Compound, Case, Method, Remark, Result
AbA BcB-stacked Janus bilayer MoSSe (Se-Mo-S/S-Mo-Se), "sites lettered from the bottom, anions in capitals, in an applied vertical field D/ε0, positive upward, atoms held fixed", HSE06 on r2SCAN+rVV10 geometries, not checked against measurements, calculated band gap at -2 V/nm 1.359 eV; calculated band gap at 0 V/nm 1.417 eV; calculated band gap at 2 V/nm 1.292 eV
3L MoSe2 (AbA-BcB-CaC), "sites lettered from the bottom, anions in capitals, in an applied vertical field D/ε0, positive upward, atoms held fixed", rev-vdW-DF2, not checked against measurements, calculated band gap at -2 V/nm 0.988 eV; calculated band gap at -1 V/nm 1.018 eV; calculated band gap at -0.4 V/nm 1.018 eV; calculated band gap at 0 V/nm 1.010 eV; calculated band gap at 0.4 V/nm 0.995 eV; calculated band gap at 1 V/nm 0.964 eV